Computed values

1. Sc6Te2Zn (10-10) surface (P-62m), 20.0 Å thin film: PBEsol work function 3.51 eV
2. Cs2Mn3Se4 (Ibam): r2SCAN (remark: not the ground state) largest spin moment on one atom 4.507 μB
3. Bi5SbSe2Te7 (P1), neutral Bi antisite on the Te site (Bi(Te)) (site 6 of 7), pure-element reservoirs, 30-atom supercell: HSE06+D3(BJ) (remark: doubtful: it includes the strain energy of another functional's geometry) formation energy 1.48 eV
4. Lu4Sc2IrO12 (P1): PBEsol bulk modulus 160 GPa
5. platinum(IV) selenide, Al replacing Pt (Al(Pt)) in a sheet, substitution level 1/12: PBEsol work function 5.71 eV
6. CrMo3 (1 1 0) surface (P4/mmm), 4.3 Å thin film: LDA work function 4.76 eV
7. CaAu2Zn5 (Immm): vdW-DF3-opt2 density of states within about 0.2 eV of the Fermi level 0.377 states/eV per atom
8. ordered Sr0.5Ca0.5Si2 (1 0 0) surface (I-4m2), 6.5 Å thin film: r2SCAN+SOC density of states within about 0.2 eV of the Fermi level 0.407 states/eV per atom
9. Co3AuSn2 (P-3m1), (10-10) surface, 11.2 Å film: PBEsol density of states within about 0.2 eV of the Fermi level 0.932 states/eV per atom, spin polarisation near the Fermi level -40.41 %, largest spin moment on one atom 1.390 μB
10. CoPd (P3m1): LDA+SOC density of states within about 0.4 eV of the Fermi level 1.181 states/eV per atom, largest spin moment on one atom 1.788 μB, largest orbital moment on one atom, in size 0.106 μB [observed: CoPd (phase not stated): ordered moment = 1.97 μB (for Co, neutron diffraction)]
11. Ga4La3Pd2Pt2 (Immm): optB88-vdW (remark: doubtful: it includes the strain energy of another functional's geometry) formation energy -0.90 eV per atom
12. InPd2Sr5 (Fmmm), La replacing Sr (La(Sr)) (3-fold site), substitution level 1/20: HSE06 substitution energy -0.14 eV
13. Ge2NbNi (1 0 1) surface (P4/nmm), 10.1 Å thin film: PBEsol surface energy 1.95 J/m²
14. Hf4IrZn3 (Pmmm): HSE06 density of states within about 0.4 eV of the Fermi level 0.408 states/eV per atom
15. MgPt2Si2 (C2/m): PBEsol volume 16.4 Å³ per atom
16. Sc2NbZn (P4/mmm): SevenNet-l3i5 (machine-learned potential) elastic constant C44 31.13 GPa, Poisson's ratio (Hill average) 0.396, longitudinal speed of sound in a polycrystal 4.460 km/s, transverse speed of sound in a polycrystal 1.851 km/s, elastic Debye temperature 229.9 K
17. AlLaS3 (R-3c): HSE06 (remark: doubtful: the cell and its end members may not have kept one structure) energy of mixing from La2S3 and Al2S3 in the R-3c structure 37.13 meV/atom
18. As2CuIn3Te2 (P-4m2), Mn replacing Cu (Mn(Cu)), substitution level 1/4: PBEsol (remark: doubtful: the moment doesn't fit the electron count, so bands are partly filled on this k-mesh) net spin moment of the cell 4.75 μB, largest spin moment on one atom 4.134 μB
19. Mn6Ge2P (P-62m): PBEsol (remark: doubtful: it relaxed to a cell whose proportions differ from the given one's by over 8%) volume 11.9 Å³ per atom
20. AgAu2Ca4Pd (R-3m): PET-OMat-S (machine-learned potential) formation energy -0.66 eV per atom
21. Al2O6SrTi (C2/c): PBEsol (remark: doubtful) hole mass (harmonic mean over directions) 3.738 m_e
22. Ge5Si5Sn2 (P-4m2): r2SCAN theoretical widest gap near the Fermi level 0.437 eV, theoretical gap between filled and empty levels 0.437 eV
23. Nb6Ta (1 0 0) surface (I4/mmm), 8.2 Å thin film: HSE06 work function 3.50 eV
24. Ba2MnO6Po (1 1 0) surface (Fm-3m), 5.8 Å thin film: r2SCAN (remark: not the ground state) electron affinity 3.15 eV
25. Co2Ga2Ge (10-10) surface (P-3m1), 10.2 Å thin film: WC work function 4.64 eV
26. RhSbZn (1 1 0) surface (F-43m), 12.8 Å thin film: PBEsol surface energy 1.06 J/m²
27. Sr2HfTe4 (Pbam), (100) surface, 8.2 Å film: MVS ionization potential 4.97 eV
28. Cs2SeTe2 (Cmc21): HSE06 theoretical band gap 1.30 eV
29. IrCoPbO6 (P312): r2SCAN+rVV10 density of states within about 0.4 eV of the Fermi level 0.590 states/eV per atom
30. monoclinic distrontium silicate, Pd replacing Si (Pd(Si)), substitution level 1/4: DD-r2SCANH theoretical widest gap near the Fermi level 3.998 eV, theoretical gap between filled and empty levels 3.998 eV
31. CoGaNbRh (1 1 0) surface (F-43m), 10.7 Å thin film: HSE06 theoretical band gap 0.00 eV
32. ordered Mg0.25Hg0.75Te (11-20) surface (R3m), 11.5 Å thin film: PBEsol theoretical band gap 0.72 eV